First-principles data

cubic Sc2O3 [Ia-3], vacancy of O, charge 0, atom: Sc with 5 O at 2.07 to 2.15 Å, 2.2 Å from the defect; r2SCAN ΔSCF (remark: such values missed their lab check, which had only other elements); core-level Sc 2p binding-energy shift (relative to the same site in the perfect crystal) -1.31 eV; core-level Sc 2p binding-energy shift (relative to the mean over Sc's sites in the perfect crystal) -1.34 eV; initial-state part of the Sc 2p shift (relative to the same site in the perfect crystal) -0.35 eV; final-state (screening) part of the Sc 2p shift (relative to the same site in the perfect crystal) -0.96 eV